Within GGA-PBEsol, the (100) tetragonal BaFeSi3 surface [I4mm] (6.4 Å film) is found to have a mean nearest-neighbour (NN) spacing of 2.494 angstrom, a slab thickness between the outermost nuclei of 4.682 angstrom and a closest atom–atom distance of 2.218 angstrom.
the (110) tetragonal Y2ScAg surface [P4/mmm] (4.9 Å film) was studied in r²SCAN, where its mean nearest-neighbour (NN) spacing equals 2.973 angstrom, its slab thickness between the outermost nuclei equals 2.498 angstrom and its closest atom–atom distance equals 2.948 angstrom.
Within HSE, the (11-20) trigonal ordered In0.75Al0.25As surface [P3m1] (4.2 Å film) is found to have a mean nearest-neighbour (NN) spacing of 2.518 angstrom, a slab thickness between the outermost nuclei of 2.742 angstrom and a closest atom–atom distance of 2.404 angstrom.
the (10-10) hexagonal HfMo2N3 surface [P6_322] (8.7 Å film) was studied in r²SCAN, where its mean nearest-neighbour (NN) spacing equals 2.108 angstrom, its slab thickness between the outermost nuclei equals 7.310 angstrom and its closest atom–atom distance equals 2.028 angstrom.
Within GGA-PBEsol, the (100) surface of CsCuCoS2 [I-4m2] (7.7 Å film) is found to have a mean nearest-neighbour (NN) spacing of 2.455 angstrom, a slab thickness between the outermost nuclei of 6.314 angstrom and a closest atom–atom distance of 2.098 angstrom.
The (010) surface of BiIn3S6 [P21/m] (5.8 Å film) was studied in r²SCAN, where its mean nearest-neighbour (NN) spacing equals 2.448 angstrom, its slab thickness between the outermost nuclei equals 4.391 angstrom and its closest atom–atom distance equals 2.338 angstrom.
the (010) monoclinic FeNb2O6 surface [C2/m] (7.5 Å film) was studied in HSE, where its mean nearest-neighbour (NN) spacing equals 1.852 angstrom, its slab thickness between the outermost nuclei equals 6.003 angstrom and its closest atom–atom distance equals 1.744 angstrom.
the (101) tetragonal Rb2TiCl4Br2 surface [I4/mmm] (11.7 Å film) was studied in HSE, where its mean nearest-neighbour (NN) spacing equals 2.632 angstrom, its slab thickness between the outermost nuclei equals 9.170 angstrom and its closest atom–atom distance equals 2.317 angstrom.